Calculations on Sn2NiPtZr2 (No. 160) with AM05 yield a calculated minimum direct energy gap of 1.046 eV.
Calculations on Ba2SbNbO6 (Amm2) with HSE06@PBE yield a calculated minimum direct energy gap of 1.803 eV.
With PW91, we obtain for Ge5Si3 (No. 156) (-1% uniaxial strain along [11-20]) a calculated minimum direct energy gap of 0.293 eV.
When unstrained GaN (wurtzite, P63mc) is measured, the band gap is 3.39 eV (298 K). Calculations on wurtzite GaN (P63mc) (+2% biaxial strain in the (0001) plane) with PBE+D3 yield a calculated minimum direct energy gap of 1.504 eV.